{"formula": "Ca2CoCuN2", "sg": "Pmmm", "case": "neutral Cu-on-Ca antisite, 24-atom cell", "xc": "DFT (r2SCAN)", "remark": "doubtful: the moment doesn't fit the electron count, so bands are partly filled on this k-mesh", "net spin moment of the cell [μB]": 0.688, "largest spin moment on one atom [μB]": 1.653}
{"formula": "wurtzite CdSe", "sg": "P63mc", "case": "V substituting for Cd, 1 in 18", "xc": "DFT (r2SCAN)", "remark": "doubtful: the moment doesn't fit the electron count, so bands are partly filled on this k-mesh", "net spin moment of the cell [μB]": 2.75, "largest spin moment on one atom [μB]": 2.400}
{"formula": "CoAlCl6", "case": "neutral V_Co center in a sheet, 32-atom supercell", "xc": "r2SCAN+rVV10", "net spin moment of the cell [μB]": 3, "largest spin moment on one atom [μB]": 0.247}
{"formula": "rhombohedral KNbO3", "sg": "R3m, No. 160", "case": "Cd_Nb center, 1/7 substitution", "xc": "DFT (r2SCAN)", "net spin moment of the cell [μB]": 3, "largest spin moment on one atom [μB]": 0.462}
{"formula": "GaAs", "case": "Mo_Ga center, 1/16 substitution", "xc": "DFT-LDA", "net spin moment of the cell [μB]": 1.035, "largest spin moment on one atom [μB]": 0.730}
{"formula": "moissanite-6H (SiC)", "case": "Mg_Si center (site 3 of 3), 1/24 substitution", "xc": "PBEsol+SOC", "remark": "doubtful: the moment doesn't fit the electron count, so bands are partly filled on this k-mesh", "net spin moment of the cell [μB]": 0.625, "largest spin moment on one atom [μB]": 0.070, "largest orbital moment on one atom, in size [μB]": 0.000}
{"formula": "fergusonite-type YVO4", "case": "Pb_V center, 1/4 substitution", "xc": "LDA+U", "net spin moment of the cell [μB]": 1, "largest spin moment on one atom [μB]": 0.155}
{"formula": "Rb2MgMnF6", "sg": "Fm-3m, No. 225", "case": "neutral Li_i center, 40-atom supercell", "xc": "DFT (r2SCAN)", "remark": "doubtful: the moment doesn't fit the electron count, so bands are partly filled on this k-mesh", "net spin moment of the cell [μB]": 19.51, "largest spin moment on one atom [μB]": 4.295}
{"formula": "MnZnFe4O8", "sg": "F-43m", "case": "neutral Mn-on-Fe antisite, 28-atom cell", "xc": "HSE12s", "net spin moment of the cell [μB]": 21, "largest spin moment on one atom [μB]": 4.142}
{"formula": "Rb2Sb2SSe3", "sg": "P1, No. 1", "case": "I_Se center (site 1 of 3), 1/12 substitution", "xc": "DFT (r2SCAN)", "net spin moment of the cell [μB]": 1, "largest spin moment on one atom [μB]": 0.304}
{"formula": "ordered Ga0.5Al0.5P", "sg": "C2, No. 5", "case": "Mg_Al center (site 2 of 4), 1/8 substitution", "xc": "DFT (r2SCAN)", "remark": "doubtful", "net spin moment of the cell [μB]": 0.175, "largest spin moment on one atom [μB]": 0.037}
{"formula": "SiP2O7", "sg": "P21/c, No. 14", "case": "Ga_Si center, 1/4 substitution", "xc": "r2SCAN+D3(BJ)", "net spin moment of the cell [μB]": 0.921, "largest spin moment on one atom [μB]": 0.075}
{"formula": "CaB2N4H16", "sg": "C2/m, No. 12", "case": "Cd_B center, 1/6 substitution", "xc": "r2SCAN+D3(BJ)", "net spin moment of the cell [μB]": 1, "largest spin moment on one atom [μB]": 0.296}
{"formula": "Mg6PSe5", "sg": "R3m, No. 160", "case": "dopants on mutually distant sites", "xc": "HLE17", "net spin moment of the cell [μB]": 1.992, "largest spin moment on one atom [μB]": 0.366}
{"formula": "Ac2O3", "sg": "P-3m1, No. 164", "case": "N_O center (6-fold site), 1/27 substitution", "xc": "r2SCAN+D3(BJ)-ATM", "net spin moment of the cell [μB]": 1, "largest spin moment on one atom [μB]": 0.853}
{"formula": "K2ZrF6", "sg": "C2/c, No. 15", "case": "neutral K_i center, 54-atom supercell", "xc": "r2SCAN+rVV10", "net spin moment of the cell [μB]": 1, "largest spin moment on one atom [μB]": 0.371}
{"formula": "LuSbI6", "sg": "C2, No. 5", "case": "Se_I center (site 3 of 3), 1/24 substitution", "xc": "r2SCAN+D3(BJ)", "net spin moment of the cell [μB]": 1, "largest spin moment on one atom [μB]": 0.515}
{"formula": "Ga2BP3", "sg": "P3m1", "case": "neutral B vacancy (site 2 of 2), 48-atom cell", "xc": "MS1", "remark": "doubtful: the moment doesn't fit the electron count, so bands are partly filled on this k-mesh", "net spin moment of the cell [μB]": 0.556, "largest spin moment on one atom [μB]": 0.066}
{"formula": "Cs2ZrCl4Br2", "sg": "C2/m, No. 12", "case": "neutral V_Cs center, 36-atom supercell", "xc": "TASK", "net spin moment of the cell [μB]": 1, "largest spin moment on one atom [μB]": 0.081}
{"formula": "ilmenite-type MgGeO3", "sg": "R-3", "case": "Na substituting for Mg, 1 in 8", "xc": "r2SCAN+D3(BJ)", "net spin moment of the cell [μB]": 1, "largest spin moment on one atom [μB]": 0.116}
{"formula": "KBO2", "sg": "R-3c, No. 167", "case": "neutral V_B center, 48-atom supercell", "xc": "DFT-LDA", "net spin moment of the cell [μB]": 1, "largest spin moment on one atom [μB]": 0.457}
{"formula": "elpasolite K2NaFeF6", "case": "neutral V_Na center, 40-atom supercell", "xc": "DFT (r2SCAN)", "net spin moment of the cell [μB]": 19, "largest spin moment on one atom [μB]": 4.262}
{"formula": "stannite Ag2ZnSnS4", "case": "Ta_Sn center, 1/4 substitution", "xc": "DFT-LDA", "remark": "doubtful", "net spin moment of the cell [μB]": 0.470, "largest spin moment on one atom [μB]": 0.234}
{"formula": "K2Li2PbO4", "sg": "C2/m", "case": "neutral F interstitial, 27-atom cell", "xc": "SCAN+rVV10", "net spin moment of the cell [μB]": 1, "largest spin moment on one atom [μB]": 0.628}
{"formula": "wurtzite CdTe", "sg": "P63mc", "case": "neutral Cd-on-Te antisite, 36-atom cell", "xc": "DFT (PBEsol)", "remark": "doubtful", "net spin moment of the cell [μB]": 0.250, "largest spin moment on one atom [μB]": 0.024}
{"formula": "AgC6F5", "sg": "Cmcm, No. 63", "case": "B_C center (site 1 of 4), B doping level: 8.33%", "xc": "DFT-LDA", "remark": "doubtful", "net spin moment of the cell [μB]": 0.439, "largest spin moment on one atom [μB]": 0.082}
{"formula": "trirutile Ta2VO6", "case": "Sb_V center, 1/4 substitution", "xc": "r2SCAN+rVV10", "remark": "not the ground state; doubtful: the moment doesn't fit the electron count, so bands are partly filled on this k-mesh", "net spin moment of the cell [μB]": 8.875, "largest spin moment on one atom [μB]": 2.229}
{"formula": "KN2O2SF5", "sg": "P21/m", "case": "Cl substituting for S, 1 in 4", "xc": "r2SCAN+D3(BJ)", "net spin moment of the cell [μB]": 1, "largest spin moment on one atom [μB]": 0.382}
{"formula": "LaCrOSe2", "sg": "C2/m", "case": "Co substituting for Cr (12-fold site), 1 in 6", "xc": "hybrid DFT (HSE06)", "net spin moment of the cell [μB]": 15.5, "largest spin moment on one atom [μB]": 3.129}
{"formula": "Ru9Ir5", "sg": "P3m1", "case": "Co substituting for Ru (site 4 of 9), 3.7% Co", "xc": "DFT (PBEsol)", "remark": "doubtful", "net spin moment of the cell [μB]": 0.342}
{"formula": "In3GaSeS3", "sg": "Pm", "case": "Pb substituting for In (next to 1 In and 3 S), 1 in 12", "xc": "r2SCAN+rVV10", "net spin moment of the cell [μB]": 1, "largest spin moment on one atom [μB]": 0.176}
{"formula": "KOsOCl4", "case": "Cs substituting for K in a sheet, 1 in 4", "xc": "rVV10", "remark": "doubtful", "net spin moment of the cell [μB]": 2.824}